Computed values

PBEsol predicts that C6GeSi5 (space group P3m1, #156) (remark: doubtful: it includes the strain energy of another functional's geometry) has a ΔHf of -0.1 eV per atom.
PBEsol gives Al2GaN3 (space group P3m1, #156) (under uniaxial strain of +3% in the [0001] direction, other dimensions fixed) (remark: doubtful) an orientationally averaged effective hole mass (harmonic average) of 0.548 mₑ.